{"compound": "adsorbed Pt monomer on compressively strained Cu(110) (1.5%, biaxial)", "method": "r2SCAN+rVV10", "shortest distance to an Cu atom at the transition state of the lowest-barrier hop [Å]": 2.37, "Δz from the clean surface's topmost atom, at the saddle point of the hop with the lowest activation energy [Å]": 1.16, "atoms-in-molecules (AIM) charge at the saddle point of the minimum-barrier hop [e]": -0.59, "Hirshfeld spin moment (absolute value) of the diffusing adatom at the top of the lowest hopping barrier [μB]": 0.00}